{"formula": "a-InGaO (In:Ga = 1:2)", "case": "Ga atom (with a share of the trapped electrons; neighbours O at 1.83, 1.84 and 1.92 Å; nearest metal In at 2.54 Å; 3.7 Å from the defect) at interstitial H (charge -1; as a hydroxyl; nearest metals Ga at 2.4 Å, Ga at 2.4 Å, Ga at 2.5 Å, In at 2.6 Å and Ga at 3.1 Å)", "xc": "r2SCAN", "remark": "such values missed their lab check; a learned potential made the glass; metals trap two of the electrons, and in HSE06 such forms are almost never as stable as charge +1; includes a lasting rearrangement of the glass", "⁷¹Ga quadrupolar coupling constant C_Q [MHz]": -12.9, "asymmetry parameter of the nuclear quadrupole interaction": 0.85}
{"formula": "reduced-density amorphous InGaZnO4 (ρ = 4.75 g cm⁻³)", "case": "Ga atom (bonded to 4 O; 3.92 Å from the defect) at interstitial H (charge -1; as a hydroxyl; nearest metals Zn at 2.6 Å, Zn at 2.7 Å, In at 3.0 Å, Ga at 3.5 Å and In at 3.8 Å)", "xc": "HSE06 on r2SCAN geometries", "remark": "such values missed their lab check; a learned potential made the glass; the structure isn't a minimum in HSE06; metals trap two of the electrons, and in HSE06 such forms are almost never as stable as charge +1; includes a lasting rearrangement of the glass; the sign means little, as η is near 1", "⁷¹Ga quadrupolar coupling constant C_Q [MHz]": -12.2}
{"formula": "amorphous Ga-Zn oxide (Ga:Zn = 2:1)", "case": "Ga atom (bonded to 5 O; 2.40 Å from the defect) at interstitial H (charge +1; as a hydroxyl; nearest metals Ga at 2.4 Å, Zn at 2.5 Å, Ga at 2.6 Å, Ga at 3.0 Å and Ga at 3.1 Å)", "xc": "r2SCAN", "remark": "such values missed their lab check; a learned potential made the glass", "⁷¹Ga quadrupolar coupling constant C_Q [MHz]": -18.8, "asymmetry parameter of the nuclear quadrupole interaction": 0.48}
{"formula": "In-Ga-Zn oxide (amorphous, 2:3:1 metal atomic ratio)", "case": "Ga atom (bonded to 4 O at 1.82 to 1.87 Å), defect-free, melt-quenched sample 4", "xc": "LAK on r2SCAN geometries", "remark": "such values missed their lab check; a learned potential made the glass", "⁷¹Ga quadrupolar coupling constant C_Q [MHz]": 16.0}
{"formula": "a-InGaO (In:Ga = 1:1)", "case": "Ga atom (bonded to 4 O at 1.86 to 1.96 Å), defect-free, melt-quenched sample 8", "xc": "r2SCAN with semicore states", "remark": "such values missed their lab check; a learned potential made the glass", "⁷¹Ga quadrupolar coupling constant C_Q [MHz]": 20.7}
{"formula": "a-InGaO (In:Ga = 1:5)", "case": "Ga atom (bonded to 4 O and 1 H; to 5 O without the defect; 1.74 Å from the defect) at an O vacancy with one H 2.9 Å away (charge -1; as H on metal; the missing O was bonded to 4 Ga; the metals nearest to the vacant site are Ga at 1.4 Å, Ga at 1.5 Å, Ga at 2.4 Å, Ga at 3.5 Å and Ga at 3.8 Å)", "xc": "r2SCAN", "remark": "such values missed their lab check; a learned potential made the glass; metals trap two of the electrons, and in HSE06 such forms are almost never as stable as charge +1", "⁷¹Ga quadrupolar coupling constant C_Q [MHz]": 19.1, "asymmetry parameter of the nuclear quadrupole interaction": 0.24}
{"formula": "In-Ga-Zn oxide (amorphous, 4:1:1 metal atomic ratio)", "case": "Ga atom (bonded to 5 O; 3.99 Å from the defect) at an O vacancy holding one H (charge +1; as H on metal; the missing O was bonded to 3 In; nearest metals In at 2.1 Å, In at 2.2 Å, In at 2.9 Å, In at 3.7 Å and In at 3.7 Å)", "xc": "HSE06 on r2SCAN geometries", "remark": "such values missed their lab check; a learned potential made the glass", "⁷¹Ga quadrupolar coupling constant C_Q [MHz]": 18.6}
{"formula": "amorphous Ga-Zn oxide (Ga:Zn = 1:2)", "case": "Ga atom (bonded to 4 O; 3.78 Å from the defect) at an O vacancy holding one H (charge -1; as H on metal; the missing O was bonded to 3 Ga; nearest metals Ga at 1.5 Å, Ga at 1.9 Å, Ga at 2.0 Å, Zn at 2.5 Å and Zn at 3.4 Å)", "xc": "LAK on r2SCAN geometries", "remark": "such values missed their lab check; a learned potential made the glass; it may ionize in a larger cell; metals trap two of the electrons, and in HSE06 such forms are almost never as stable as charge +1", "⁷¹Ga quadrupolar coupling constant C_Q [MHz]": -18.9}
{"formula": "amorphous Ga2O3 (a-Ga2O3)", "case": "Ga atom (bonded to 5 O at 1.88 to 2.00 Å), defect-free, melt-quenched sample 6", "xc": "LAK on r2SCAN geometries", "remark": "such values missed their lab check; a learned potential made the glass", "⁷¹Ga quadrupolar coupling constant C_Q [MHz]": 7.4}
{"formula": "a-GaZnO (Ga:Zn = 5:1)", "case": "Ga atom (neighbours O at 1.87, 1.92 and 1.93 Å; H at 1.56 Å; nearest metal Ga at 3.04 Å; 1.56 Å from the defect) at an O vacancy with one H 2.9 Å away (charge -1; as H on metal; the missing O was bonded to 3 Ga; the metals nearest to the vacant site are Ga at 1.6 Å, Ga at 1.6 Å, Ga at 2.1 Å, Ga at 3.4 Å and Ga at 3.4 Å)", "xc": "LAK on r2SCAN geometries", "remark": "such values missed their lab check; a learned potential made the glass; metals trap two of the electrons", "⁷¹Ga quadrupolar coupling constant C_Q [MHz]": -28.8, "asymmetry parameter of the nuclear quadrupole interaction": 0.57}
{"formula": "In-Ga-Zn oxide (amorphous, 1:3:2 metal atomic ratio)", "case": "Ga atom (bonded to 5 O; 3.18 Å from the defect) at an O vacancy with one H 3.8 Å away (charge -1; as H on metal; the missing O was bonded to 3 Ga; the metals nearest to the vacant site are Ga at 1.4 Å, In at 2.1 Å, Zn at 2.4 Å, Ga at 3.3 Å and Ga at 3.4 Å)", "xc": "HSE06 on r2SCAN geometries", "remark": "such values missed their lab check; a learned potential made the glass; metals trap two of the electrons, and in HSE06 such forms are almost never as stable as charge +1", "⁷¹Ga quadrupolar coupling constant C_Q [MHz]": 21.0}
{"formula": "In-Ga-Zn oxide (amorphous, 1:2:1 metal atomic ratio)", "case": "Ga atom (bonded to 5 O; 2.53 Å from the defect) at interstitial H (charge +1; as a hydroxyl; nearest metals Ga at 2.4 Å, Ga at 2.5 Å, Zn at 2.9 Å, In at 3.1 Å and Ga at 3.2 Å)", "xc": "HSE06 on r2SCAN geometries", "remark": "such values missed their lab check; a learned potential made the glass", "⁷¹Ga quadrupolar coupling constant C_Q [MHz]": -25.2}
{"formula": "In-Ga-Zn oxide (amorphous, 1:4:1 metal atomic ratio)", "case": "Ga atom (bonded to 4 O and 1 H; to 4 O without the defect; 1.71 Å from the defect) at an O vacancy holding one H (charge +1; as H on metal; the missing O was bonded to 3 Ga; nearest metals Ga at 1.7 Å, Ga at 1.9 Å, Ga at 2.4 Å, Ga at 3.6 Å and Ga at 3.8 Å)", "xc": "r2SCAN", "remark": "such values missed their lab check; a learned potential made the glass", "⁷¹Ga quadrupolar coupling constant C_Q [MHz]": -29.7, "asymmetry parameter of the nuclear quadrupole interaction": 0.68}
{"formula": "amorphous In-Ga-Zn oxide (In:Ga:Zn = 1:3:6)", "case": "Ga atom (bonded to 4 O at 1.83 to 1.89 Å) (the 2nd highest in coupling of 3 such), defect-free, quenched sample 5", "xc": "r2SCAN with semicore states", "remark": "such values missed their lab check; a learned potential made the glass", "⁷¹Ga quadrupolar coupling constant C_Q [MHz]": 13.3}
{"formula": "a-InGaO (In:Ga = 2:1)", "case": "Ga atom (bonded to 4 O at 1.83 to 1.89 Å) (the lower in coupling of 2 such), defect-free, melt-quenched sample 3", "xc": "r2SCAN with semicore states", "remark": "such values missed their lab check; a learned potential made the glass", "⁷¹Ga quadrupolar coupling constant C_Q [MHz]": -18.0}
{"formula": "a-InGaO (In:Ga = 3:1)", "case": "Ga atom (bonded to 4 O at 1.83 to 1.92 Å), defect-free, melt-quenched sample 6", "xc": "r2SCAN with semicore states", "remark": "such values missed their lab check; a learned potential made the glass", "⁷¹Ga quadrupolar coupling constant C_Q [MHz]": 16.4}
{"formula": "amorphous Ga-Zn oxide (Ga:Zn = 1:5)", "case": "Ga atom (neighbours O at 1.80, 1.85, 1.88 and 1.90 Å; nearest metal Zn at 3.07 Å; 2.41 Å from the defect) at interstitial H (charge +1; as a hydroxyl; nearest metals Ga at 2.4 Å, Zn at 2.4 Å, Zn at 2.5 Å, Ga at 2.6 Å and Zn at 2.7 Å)", "xc": "HSE06 on r2SCAN geometries", "remark": "such values missed their lab check; a learned potential made the glass", "⁷¹Ga quadrupolar coupling constant C_Q [MHz]": -14.7, "asymmetry parameter of the nuclear quadrupole interaction": 0.87}
{"formula": "a-GaZnO (Ga:Zn = 1:1)", "case": "Ga atom (bonded to 4 O; 3.54 Å from the defect) at an O vacancy holding one H (charge -1; as H on metal; the missing O was bonded to 2 Ga and 1 Zn; nearest metals Zn at 1.7 Å, Ga at 1.7 Å, Ga at 2.1 Å, Zn at 3.4 Å and Ga at 3.5 Å)", "xc": "r2SCAN", "remark": "such values missed their lab check; a learned potential made the glass; metals trap two of the electrons", "⁷¹Ga quadrupolar coupling constant C_Q [MHz]": -21.8, "asymmetry parameter of the nuclear quadrupole interaction": 0.68}
{"formula": "In-Ga-Zn oxide (amorphous, 2:1:3 metal atomic ratio)", "case": "Ga atom (bonded to 4 O; 3.54 Å from the defect) at an O vacancy (charge 0; the missing O was bonded to 1 Ga and 2 Zn; nearest metals Ga at 1.4 Å, Zn at 1.5 Å, Zn at 2.1 Å, Zn at 3.1 Å and In at 3.5 Å)", "xc": "LAK on r2SCAN geometries", "remark": "such values missed their lab check; a learned potential made the glass", "⁷¹Ga quadrupolar coupling constant C_Q [MHz]": 7.2}
{"formula": "amorphous In-Ga-Zn oxide (In:Ga:Zn = 2:1:2)", "case": "Ga atom (bonded to 4 O; 3.30 Å from the defect) at interstitial H (charge +1; as a hydroxyl; nearest metals Zn at 2.5 Å, Zn at 2.6 Å, In at 2.8 Å, In at 2.8 Å and In at 3.2 Å)", "xc": "HSE06 on r2SCAN geometries", "remark": "such values missed their lab check; a learned potential made the glass; includes a lasting rearrangement of the glass", "⁷¹Ga quadrupolar coupling constant C_Q [MHz]": 18.3}
{"formula": "amorphous In-Ga-Zn oxide (In:Ga:Zn = 3:1:1)", "case": "Ga atom (bonded to 4 O; 3.20 Å from the defect) at an O vacancy with one H 2.9 Å away (charge -1; as H on metal; the missing O was bonded to 2 In, 1 Ga and 1 Zn; the metals nearest to the vacant site are Ga at 1.4 Å, In at 2.0 Å, In at 2.2 Å, Zn at 2.4 Å and Ga at 3.2 Å)", "xc": "HSE06 on r2SCAN geometries", "remark": "such values missed their lab check; a learned potential made the glass; the structure isn't a minimum in HSE06; it may ionize in a larger cell; metals trap two of the electrons, and in HSE06 such forms are almost never as stable as charge +1", "⁷¹Ga quadrupolar coupling constant C_Q [MHz]": -13.8}
{"formula": "In-Ga-Zn oxide (amorphous, 4:2:3 metal atomic ratio)", "case": "Ga atom (bonded to 5 O; 3.75 Å from the defect) at an O vacancy with one H 3.5 Å away (charge -1; as H on metal; the missing O was bonded to 3 In and 1 Zn; the metals nearest to the vacant site are In at 1.9 Å, In at 2.2 Å, In at 2.2 Å, In at 2.4 Å and Zn at 2.9 Å)", "xc": "LAK on r2SCAN geometries", "remark": "such values missed their lab check; a learned potential made the glass; it may ionize in a larger cell; metals trap two of the electrons, and in HSE06 such forms are almost never as stable as charge +1", "⁷¹Ga quadrupolar coupling constant C_Q [MHz]": 22.3}